Calculated properties

Calculations on Hg at the Ag position (HgAg) in cubic Ag3CrSe4 (No. 215) (1 out of 12) with GGA-PBEsol yield an average DOS within approximately ±0.4 eV of the Fermi level of 0.406 states/eV per atom, a spin polarisation in the vicinity of the Fermi level of 60.12 %, a total magnetization of the cell of 5.098 Bohr magnetons and a largest local magnetic moment (spin contribution) of 1.763 Bohr magnetons.
Calculations on Co substituting for Ni (site 1 of 5) in MoNi14Ga (P4/mmm) (1 in 28) with r²SCAN yield an average DOS within approximately ±0.4 eV of the Fermi level of 0.948 states/eV per atom, a spin polarisation in the vicinity of the Fermi level of -54.77 %, a total magnetization of the cell of 13.67 Bohr magnetons and a largest local magnetic moment (spin contribution) of 2.175 Bohr magnetons.
With r²SCAN, we obtain for trigonal Al2Ga2YLa (No. 164) an average DOS within approximately ±0.4 eV of the Fermi level of 0.495 states/eV per atom.
With LDA, we obtain for a neutral N antisite on the As site (NAs) (site 2 of 2) in trigonal Al2GaN2As (No. 156) (supercell size: 48 atoms) an average DOS within approximately ±0.4 eV of the Fermi level of 0.101 states/eV per atom.
With SOGGA11, we obtain for Cu at the Mg position (CuMg) in tetragonal AgPt9Mg2 (No. 123) (1 out of 4) an average DOS within approximately ±0.4 eV of the Fermi level of 0.814 states/eV per atom.
Calculations on tetragonal Pt3Co2 (No. 139) with HSE06 yield an average DOS within approximately ±0.4 eV of the Fermi level of 0.313 states/eV per atom, a spin polarisation in the vicinity of the Fermi level of -27.25 % and a largest local magnetic moment (spin contribution) of 2.409 Bohr magnetons.
Calculations on a neutral Ge vacancy defect (VGe) (site 1 of 3) in hexagonal Cr6ZrGe6 (No. 191) (supercell size: 39 atoms) with r²SCAN+rVV10 yield an average DOS within approximately ±0.4 eV of the Fermi level of 0.718 states/eV per atom.
Calculations on Ta substituting for Hf in HfFe4Pt (F-43m) (1 in 4) with rVV10 yield an average DOS within approximately ±0.4 eV of the Fermi level of 0.977 states/eV per atom, a spin polarisation in the vicinity of the Fermi level of -16.47 %, a total magnetization of the cell of 28.67 Bohr magnetons and a largest local magnetic moment (spin contribution) of 1.859 Bohr magnetons.
Calculations on a neutral Ti vacancy in Ba2TiTaO6 (Fm-3m) (40-atom cell) with r²SCAN yield an average DOS within approximately ±0.4 eV of the Fermi level of 0.001 states/eV per atom.
With TASK, we obtain for Sr2AuAg3Al4 (P-4m2) an average DOS within approximately ±0.4 eV of the Fermi level of 0.411 states/eV per atom.
Calculations on monoclinic Hf2Te3Se3 (No. 6) with BEEF-vdW (remark: doubtful) yield an average DOS within approximately ±0.4 eV of the Fermi level of 0.224 states/eV per atom.
With HSE06, we obtain for In substituting for Zn (4-fold site) in Y2AgZn3Ga4 (P-4m2) (1 in 12) an average DOS within approximately ±0.4 eV of the Fermi level of 0.283 states/eV per atom.
Calculations on Fe substituting for Ru (site 1 of 2) in Ru2RhCo5 (P3m1) (25% Fe) with SCAN+rVV10 yield an average DOS within approximately ±0.4 eV of the Fermi level of 0.965 states/eV per atom, a spin polarisation in the vicinity of the Fermi level of -29.77 %, a total magnetization of the cell of 21.75 Bohr magnetons and a largest local magnetic moment (spin contribution) of 2.888 Bohr magnetons.
With r²SCAN, we obtain for Ti at the Cr position (TiCr) in tetragonal CrTa2 (No. 139) (1 out of 9) an average DOS within approximately ±0.4 eV of the Fermi level of 1.077 states/eV per atom.
With HSE06, we obtain for a neutral Ca vacancy defect (VCa) in tetragonal Zn2Ag2Ca (No. 139) (supercell size: 25 atoms) an average DOS within approximately ±0.4 eV of the Fermi level of 0.362 states/eV per atom.
With HSE06+D3(BJ), we obtain for the neutral S self-interstitial (S_i) in trigonal MoWNbS6 (No. 156) (supercell size: 36 atoms) (remark: doubtful: the cell, or its vacuum, may be too small for this result) an average DOS within approximately ±0.4 eV of the Fermi level of 0.219 states/eV per atom.